Al₃In₃P₂As₃Sb in Pmm2 by DFT-r2SCAN => compression modulus 67 GPa
ScPt₉Sn₂ in P4/mmm, In_Sn center, 1 out of 4 by DFT-HSE06 => density of states N(E) averaged over approximately EF ± 0.4 eV 0.425 states/eV per atom
Fr₆H₂BrF₃ in Cm by DFT-r2SCAN => mean atomic volume 34.5 Å^3/atom
Fe₂Pd₁₂ZnHg in I4/mmm by DFT-PBEsol => mean atomic volume 14.5 Å^3/atom
Lu₂SnGeO₇ in Imma by MACE-MPA-0 (machine-learned potential) => formation energy -2.78 eV/atom
Ta₃NbW₂Ru₂ in Pmm2, Ta_Ru⁰ center, 32-atom simulation cell by HSEsol => density of states N(E) averaged over approximately EF ± 0.4 eV 0.381 states/eV per atom
TiRh₂Pd in P4/mmm, Ti_Pd⁰ center, 32-atom supercell, elemental reference states by DFT-PBEsol => energy of formation -0.60 eV
ordered In₀.₈₇₅Al₀.₁₂₅P in Fmm2, V_In⁰ center (site 2 of 3), 32-atom supercell, elemental reference states by PET-OMat-S+D3(BJ) (machine-learned potential) => energy of formation 4.26 eV
In₃SbS₆ in P2₁/m by r2SCAN+SOC => hole effective mass mh* harmonically averaged over directions 2.640 m_e
HfPtNiZn in I-4m2, (100) surface, 4.0 Å film by DFT-r2SCAN => specific surface energy 1.92 J/m2
In₂GaSe₃ in C2/m, V_Ga⁰ center, 36-atom simulation cell by HSE06+D3(BJ) => calculated maximum bandgap in the neighbourhood of the Fermi energy 0.777 eV, calculated energy gap between occupied and unoccupied states 0.759 eV, total magnetization of the cell 1 μ_B, maximum spin magnetic moment on a single atom 0.500 μ_B
VRh₈ in I4/mmm, (100) face, 8.0 Å thick layer by DFT-r2SCAN => E_vac − EF 4.39 eV
TiMoC in I41md, (110) surface, 4.5 Å film by BEEF-vdW => calculated energy band gap 0.00 eV
rock-salt InP in Fm-3m, Ge substituting for P, 1 in 16 by SG4 => density of states N(E) averaged over approximately EF ± 0.4 eV 0.474 states/eV per atom
Ru₃RhAl₄ in P4/mmm, Zn_Al center (next to 4 Rh and 4 Ru), 1 out of 16 by DFT-HSE06 => density of states N(E) averaged over approximately EF ± 0.4 eV 0.475 states/eV per atom
6H-BaFeO3 in P63/mmc, Cd substituting for Fe (site 2 of 2), 1 in 6 by DFT-r2SCAN => length of lattice vector a 5.672 Å, lattice parameter c 14.21 Å, average of the 6 shortest interatomic distances from the doping site 2.219 Å, atomic volume change ΔΩ/Ω0 5.697 %
ordered Hf₀.₆Ti₀.₄Se₂ in C2/m, two-dimensional crystal, 1 layer thick by rVV10 => formation energy -1.09 eV/atom
YAlCO in R3̄m by DFT-r2SCAN => calculated energy band gap 0.83 eV
La₂Pt₄GeSi₃ in P4̄m2, V_Pt⁰ center (site 2 of 3), 30-atom simulation cell by DFT-r2SCAN => density of states N(E) averaged over approximately EF ± 0.4 eV 0.443 states/eV per atom
Mg₂SiO₄ in P3̄m1, Pd_Mg center (site 1 of 2), 1 out of 8 by DFT-r2SCAN (remark: doubtful) => calculated maximum bandgap in the neighbourhood of the Fermi energy 1.749 eV [expt.: undoped Mg2SiO4 (forsterite, Pnma): band gap = 8.8 eV]
Ca4RhPd3 in P4/mmm, neutral Rh-on-Ca antisite, 32-atom cell, from the pure elements by DFT-PBEsol => energy of formation 1.92 eV
ordered Ba₀.₅Ca₀.₅Au in P4/mmm by DFT-HSE06 => density of states N(E) averaged over approximately EF ± 0.2 eV 0.581 states/eV per atom, avg. Fermi velocity vF 5.895 10⁵ m/s
Cd4SSe3 in P3m1 by DFT-PBEsol => calculated maximum bandgap in the neighbourhood of the Fermi energy 0.569 eV, calculated energy gap between occupied and unoccupied states 0.569 eV
TiCoSi4 in R-3m, (11-20) surface, 9.0 Å film by DFT-r2SCAN => specific surface energy 1.83 J/m2
ordered Ge₀.₆Si₀.₄ in I4₁/amd, (001) face, 13.9 Å layer with hydrogen surface passivation by DFT-HSE06 => distance between the slab's top and bottom atomic planes, not counting H 12.52 Å, minimum pair distance r_min (H atoms omitted) 2.372 Å
YWN3 in Pmc21, neutral N vacancy (site 1 of 3), 30-atom cell, from the pure elements by PET-OMat-S (machine-learned potential) => energy of formation 2.11 eV
CsCdN₃O₆ in R3, S_N center, 16.7% S doping by DFT-PBEsol => total magnetization of the cell 1 μ_B, maximum spin magnetic moment on a single atom 0.158 μ_B
CoPt in I4₁/amd, (110) face, 9.2 Å thick layer by DFT-r2SCAN (remark: doubtful: it includes the strain energy of another functional's geometry) => specific surface energy 2.08 J/m2
Fe₆Co in I4/mmm by DFT-r2SCAN => length of lattice vector a 2.844 Å, lattice parameter c 20.07 Å, crystal density 8.060 g cm⁻³, average nearest-neighbor distance ⟨dNN⟩ 2.460 Å, shortest interatomic distance d_min 2.449 Å
YCo₂Ga₂ in I4/mmm by MACE-MPA-0 (machine-learned potential) => C44 42.63 GPa, VRH Poisson's ratio 0.327, polycrystalline P-wave velocity 4.643 km/s, transverse sound velocity vt of the polycrystalline aggregate 2.354 km/s, Debye temperature from elastic constants 309.3 K
Sc₄Ag₂InAl in R3̄m, (101̄0) face, 5.6 Å thick layer by DFT-PBEsol => E_vac − EF 3.66 eV
KLiCdO₂ in C2/m by mBJ (remark: doubtful) => hole effective mass mh* harmonically averaged over directions 2.518 m_e